Computed values

α-quartz SiO2 (space group P3221), Ge on Si's site next to N on O's site, charge +1, C1 symmetry, atom: the defect's N, with 1 Si and 1 Ge as neighbours by r2SCAN meta-GGA → angle at the nitrogen atom between its bonds to Si and Ge 152 degrees
amorphous InGaZnO$_4$ (a-InGaZnO$_4$), O atom (bonded to 1 In and 2 Ga; 2.67 Å from the defect) at an O vacancy holding one H (charge +1; as H on metal; the missing O was bonded to 1 In, 1 Ga and 1 Zn; nearest metals Zn at 2.0 Å, Ga at 2.0 Å, In at 2.5 Å, Ga at 2.7 Å and Ga at 3.1 Å) by r2SCAN meta-GGA (remark: such values missed their lab check; a learned potential made the glass) → C_Q (e²qQ/h) of ¹⁷O 5.46 MHz, EFG asymmetry parameter η 0.25
MoS$_2$ (4 layers, AbA/BaB/AcA/CaC polytype), stacking order: bottom → top, anions: uppercase by HSE06 on r²SCAN+rVV10 geometries (remark: not checked against measurements) → valence-band maximum (VBM) at Γ vs. vacuum above the slab -5.806 eV, layer-projected weight of the valence band maximum (VBM) on layer 1 from the bottom 7 %, layer-projected weight of the valence band maximum (VBM) on layer 2 from the bottom 34 %, layer-projected weight of the valence band maximum (VBM) on layer 3 from the bottom 46 %, layer-projected weight of the valence band maximum (VBM) on layer 4 from the bottom 13 %, conduction band minimum at K relative to the top vacuum level -4.266 eV
non-crystalline AlOF, reaction Al* + 3 F* + HNMe2(g) → Al vacancy + AlF2(NMe2)(g) + HF(g) at a top Al atom (originally bonded to 4 F and 2 O), reconstructed surface, 1.39 nm² cell by HSE06-D3(BJ)//r²SCAN+rVV10 (remark: r2SCAN+rVV10 missed its lab check on which materials etch; one site of one small amorphous model) → overall energy of reaction per atom etched 6.11 eV